With LAK on r2SCAN geometries, we obtain for an In atom (neighbours O at 2.08, 2.09, 2.13, 2.26 and 2.27 Å; nearest metal Zn at 3.10 Å; 2.35 Å from the defect) at an O vacancy (charge +1; the missing O was bonded to 3 In and 1 Zn; nearest metals In at 2.1 Å, In at 2.3 Å, In at 2.4 Å, Zn at 2.4 Å and Zn at 3.0 Å) in non-crystalline InGaZnO4 (remark: not checked against measurements; a learned potential made the glass; it may ionize in a larger cell; the isotropic part lacks core polarization; this form is never the stable one in HSE06) an isotropic hyperfine constant A_iso of ¹¹⁵In of 289 MHz, a principal hyperfine parameter A_ii of ¹¹⁵In (smallest in magnitude) of 283 MHz, an intermediate-magnitude principal value of the ¹¹⁵In hyperfine tensor of 285 MHz and a principal ¹¹⁵In hyperfine coupling constant of greatest magnitude of 300 MHz.